Calculated properties

Calculations on Ca on Ga's site next to Fe on Ga's site in wurtzite GaN (P63mc) (in its lowest form at each charge) with HSE (remark: not checked against measurements) yield an algebraically smallest eigenvalue of Pij, the elastic dipole tensor, in the 0 charge state (positive if the crystal expands) of 9.2 eV, an intermediate eigenvalue of the elastic dipole tensor in charge state 0 (positive for lattice expansion) of 14.8 eV and an elastic dipole tensor, max. principal value (q = 0, > 0 for expansion) of 15.2 eV.
With DD-r²SCAN, we obtain for N on O's site next to Si on Y's site in cubic Y2O3 (Ia-3) (in its lowest form at each charge) (remark: not checked against measurements) a lowest principal value of the elastic dipole tensor for q = -2, EF = E_VBM (positive = expansive) of -4.0 eV, a middle principal elastic dipole moment at charge -2, Fermi level at VBM (sign convention: positive expands the crystal) of -1.6 eV and a maximum eigenvalue of the elastic dipole tensor Pij for q = -2 and EF = E_VBM (positive = expansive) of 12.6 eV.
With r²SCAN, we obtain for the N-N pair (N_O–N_O) in rhombohedral LaAlO3 (most stable configuration of each charge state) (remark: rough, as the host's stress is far from linear; the supercell may bias an open shell's anisotropy; not checked against measurements) a lowest principal value of the elastic dipole tensor for q = +3, EF = E_VBM (positive = expansive) of 15.4 eV, a middle principal elastic dipole moment at charge +3, Fermi level at VBM (sign convention: positive expands the crystal) of 19.0 eV and a maximum eigenvalue of the elastic dipole tensor Pij for q = +3 and EF = E_VBM (positive = expansive) of 20.5 eV.
With r²SCAN, we obtain for the La-vacancy pair (La_Hf–Va_O) in o-HfO2 (Pca2_1) (most stable configuration of each charge state) (remark: not checked against measurements) a lowest principal value of the elastic dipole tensor for q = -1, EF = E_VBM (positive = expansive) of 9.7 eV, a middle principal elastic dipole moment at charge -1, Fermi level at VBM (sign convention: positive expands the crystal) of 15.0 eV and a maximum eigenvalue of the elastic dipole tensor Pij for q = -1 and EF = E_VBM (positive = expansive) of 17.2 eV.
Calculations on Te-site Cl (Cl_Te) in Te1 Zn1 (most stable configuration of each charge state) with r²SCAN (remark: not checked against measurements) yield a lowest principal value of the elastic dipole tensor for q = +1, EF = E_VBM (positive = expansive) of -0.3 eV, a middle principal elastic dipole moment at charge +1, Fermi level at VBM (sign convention: positive expands the crystal) of -0.3 eV and a maximum eigenvalue of the elastic dipole tensor Pij for q = +1 and EF = E_VBM (positive = expansive) of 2.4 eV.
Calculations on the S–vacancy pair (S_C–Va_C) in diamond (C) (most stable configuration of each charge state) with DD-r²SCAN yield a lowest principal value of the elastic dipole tensor for q = -1, EF = E_VBM (positive = expansive) of -17.4 eV, a middle principal elastic dipole moment at charge -1, Fermi level at VBM (sign convention: positive expands the crystal) of 21.0 eV and a maximum eigenvalue of the elastic dipole tensor Pij for q = -1 and EF = E_VBM (positive = expansive) of 21.0 eV.
With DD-r²SCAN, we obtain for the Li-N pair (Li_Zn–N_Se) in Se1 Zn1 (most stable configuration of each charge state) (remark: not checked against measurements) a lowest principal value of the elastic dipole tensor for q = -1, EF = E_VBM (positive = expansive) of -9.3 eV, a middle principal elastic dipole moment at charge -1, Fermi level at VBM (sign convention: positive expands the crystal) of -9.3 eV and a maximum eigenvalue of the elastic dipole tensor Pij for q = -1 and EF = E_VBM (positive = expansive) of -7.5 eV.
Calculations on the Ca-Cu pair (Ca_Al–Cu_i) in α-Al2O3 (R-3c) (most stable configuration of each charge state) with r²SCAN (remark: the supercell may bias an open shell's anisotropy; not checked against measurements) yield a lowest principal value of the elastic dipole tensor for q = +1, EF = E_VBM (positive = expansive) of 31.1 eV, a middle principal elastic dipole moment at charge +1, Fermi level at VBM (sign convention: positive expands the crystal) of 33.4 eV and a maximum eigenvalue of the elastic dipole tensor Pij for q = +1 and EF = E_VBM (positive = expansive) of 47.5 eV.
Calculations on the Bi-S pair (Bi_Si–S_Si) in Si (most stable configuration of each charge state) with r²SCAN yield an algebraically smallest eigenvalue of Pij, the elastic dipole tensor, in the 0 charge state (positive if the crystal expands) of 4.8 eV, an intermediate eigenvalue of the elastic dipole tensor in charge state 0 (positive for lattice expansion) of 4.8 eV and an elastic dipole tensor, max. principal value (q = 0, > 0 for expansion) of 13.5 eV.
Calculations on the F-Ti pair (F_O–Ti_Hf) in ordered Hf0.5Zr0.5O2 (Pc) (ordered alloy, lowest-energy configuration for each charge state) with r²SCAN (remark: the supercell may bias an open shell's anisotropy; not checked against measurements) yield a lowest principal value of the elastic dipole tensor for q = -1, EF = E_VBM (positive = expansive) of -0.8 eV, a middle principal elastic dipole moment at charge -1, Fermi level at VBM (sign convention: positive expands the crystal) of 2.5 eV and a maximum eigenvalue of the elastic dipole tensor Pij for q = -1 and EF = E_VBM (positive = expansive) of 6.5 eV.
Calculations on the Al-Mg pair (Al_Si–Mg_Si) in 4H-SiC (P6_3mc) (most stable configuration of each charge state) with HSE (remark: the spin is unsure; not checked against measurements) yield an algebraically smallest eigenvalue of Pij, the elastic dipole tensor, in the 0 charge state (positive if the crystal expands) of 14.3 eV, an intermediate eigenvalue of the elastic dipole tensor in charge state 0 (positive for lattice expansion) of 15.9 eV and an elastic dipole tensor, max. principal value (q = 0, > 0 for expansion) of 18.2 eV.
With GGA-PBEsol, we obtain for interstitial Br in α-quartz GeO2 (P3121) (in the lowest form on its migration path) (remark: not checked against measurements) a lowest principal value of the elastic dipole tensor for q = +1, EF = E_VBM (positive = expansive) of 4.7 eV, a middle principal elastic dipole moment at charge +1, Fermi level at VBM (sign convention: positive expands the crystal) of 5.0 eV and a maximum eigenvalue of the elastic dipole tensor Pij for q = +1 and EF = E_VBM (positive = expansive) of 8.1 eV.